Simulation summary

C12H10CdCl2N2O6 (P21/c, no. 14) by r2SCAN+rVV10 shifted to the HSE06 gap → 589 nm refractive index along an indicatrix axis inclined at 51° to a 1.66, refractive index along the b axis at 589 nm 1.72, refractive index (589 nm, 36° from c) 1.89
La4RhIn12 (Im-3m, no. 229) by r2SCAN → In 5s orbital occupancy per atom 1.1, In 5s-band center vs. EF (occupied states) -5.32 eV, In 5p orbital occupancy per atom 1.9, In 5p-band center vs. EF (occupied states) -2.56 eV
DyNiAl (P-62m, no. 189) by r2SCAN → E_f -0.62 eV atom⁻¹
CrUO4 (Pbcn, no. 60) by HSE06 → calculated smallest valence-to-conduction band separation at the same k-point 3.32 eV
Sr2Au3P (Fmmm, no. 69) by r2SCAN → atomic volume 24.4 Å³ per atom
Ta3CrAl2C (Fd-3m, no. 227) by r2SCAN → total magnetic moment per atom 0.27 μ_B/atom
TiAsTe (Immm, no. 71) by r2SCAN → zz component of the Ti electric-field-gradient tensor in its principal axis system -2.16 ×10²¹ V/m², quadrupole asymmetry parameter for titanium 0.16, size of the Ti NMR quadrupolar coupling CQ 12.9 MHz, highest Ti NQR frequency 2.76 MHz, zz component of the As electric-field-gradient tensor in its principal axis system 20.5 ×10²¹ V/m², quadrupole asymmetry parameter for arsenic 0.16
C14H12Cl2Cu2N6 (C2/c) by r2SCAN+rVV10 → E_f -0.03 eV atom⁻¹
BaNi2Ga (P63/mmc) by r2SCAN → plasma frequency 3.72 eV, rms band velocity at the Fermi level 4.41 ×10⁵ m/s, electrical resistivity times electron MFP 17.4 ×10⁻¹⁶ Ω m², minimum plasma frequency 1.61 eV, plasma frequency along the direction where it is highest 4.41 eV, electrical resistivity times electron mean free path (ρ·λ) for transport along the best axis 12.7 ×10⁻¹⁶ Ω m²
Mg5Pt4Ge (P4/mmm) by r2SCAN → ε2^inter(3 eV) 6.0, ε2^inter(5 eV) 5.1
KCu2CrCl8 (P-1) by r2SCAN+U+rVV10 → average QTAIM charge of K 0.89 e, average QTAIM charge of Cu 1.01 e, average QTAIM charge of Cr 1.66 e, average QTAIM charge of Cl -0.57 e
Rb3GeCl7 (P4/mbm, no. 127) by r2SCAN+rVV10 → nearest-neighbour bond length d(Ge–Cl) 2.27 Å, nearest-neighbour bond length d(Rb–Cl) 3.29 Å
MnNiSb2 (P-3m1, no. 164) by r2SCAN → largest on-site spin moment (sphere-integrated) 3.85 μ_B
LaYPtCu (Amm2, no. 38) by r2SCAN → elastic constant C11 107 GPa, elastic constant C12 64.7 GPa, elastic constant C13 71.7 GPa, elastic constant C22 95.5 GPa, elastic constant C23 59.9 GPa, elastic constant C33 111 GPa
PmO(OH) (P21/m) by HSE06 (remark: 4f levels left out) → calculated Eg 5.42 eV
Ca5MgIn4 (P4/mmm) by r2SCAN (remark: metallic, and in good metals electrons carry most of the heat) → ratio of bulk modulus to shear modulus 1.60, speed of sound (longitudinal) 4.05 km s⁻¹, shear sound velocity 2.36 km s⁻¹, average acoustic velocity 2.62 km s⁻¹, T_Debye 255 K, lower limit of lattice thermal conductivity 0.52 W/mK